Simulation summary

| crystal | symmetry | system | method | remark | result | experiment |
|---|---|---|---|---|---|---|
| rock-salt TiN | - | - | r2SCAN meta-GGA | doubtful: two programs disagree under PBEsol | ρ(300 K) 16.9 μΩ·cm | resistivity = 21.7 μΩ cm (fcc, 293 K) |
| Ru$_{4}$AlSn$_{3}$ | Im$\bar{3}$m | - | SCAN | doubtful: it includes the strain energy of another functional's geometry | formation energy from the elements -0.24 eV per atom | - |
| CdPbF6 | R-3 | +3% biaxial strain in the (0001) plane, other dimensions held | OFR2 | - | E$_{strain}$ 1.940 meV/atom; mean in-plane normal stress in the tension-positive convention 1.031 GPa | - |
| Rb$_{2}$PdClF$_{2}$Br | Amm2 | - | TASK | doubtful | CBM effective mass 1.35 mₑ | - |
| CsNaPdH2 | I4mm | - | M11-L | doubtful: the gap is so narrow that the bands may be inverted | CBM effective mass 0.60 mₑ | - |
| CaMgPb | Pnma | - | HSE06 hybrid DFT | - | calculated band gap 0.00 eV | - |
| Pd$_{2}$AgSn | P4/mmm | - | DFT (PBEsol) | - | cell volume per atom 16.5 A^3/atom | - |
| MnRu2Ga | R-3m | - | N12 | - | DOS within ~0.4 eV of E$_{F}$ 0.487 states/eV per atom; maximum local spin moment 2.372 μ_B | - |
| TiNbRu | I4mm | - | r2SCAN meta-GGA | - | formation energy from the elements -0.48 eV per atom | - |
| PtTiCuAl | P4$_{2}$/mmc | - | HSE06 hybrid DFT | doubtful | formation energy from the elements -0.66 eV per atom | - |
| CSi$_{3}$ | R3m | - | DFT (PBEsol) | - | minimum optical phonon frequency ω$_{min}$ at the Γ point (imaginary modes negative) 61.61 cm^-1 | - |
| Rb$_{2}$PdSe$_{2}$ | Immm | - | DSH+SOC | - | calculated band gap 2.35 eV | - |
| Zn$_{3}$S$_{2}$Te | I$\bar{4}$m2 | uniaxially strained by -1% along [001] | r²SCAN-L | - | calculated band gap 1.52 eV | - |
| Al$_{3}$GaO$_{6}$ | Pc | uniaxially strained by -1% along [010] | DFT (PBEsol) | - | cell volume per atom 8.6 A^3/atom | - |
| PdPt$_{5}$Ag$_{2}$ | Immm | - | HSE06 hybrid DFT | - | calculated band gap 0.00 eV | - |
| BaCaLa$_{2}$Au | P4/mmm | - | PET-OMAD-S (machine-learned potential) | - | G$_{H}$ 19.05 GPa; Hill-averaged Young's modulus 48.76 GPa; c$_{11}$ 92.19 GPa; c$_{12}$ 28.08 GPa; c$_{13}$ 11.44 GPa; c$_{33}$ 58.64 GPa | - |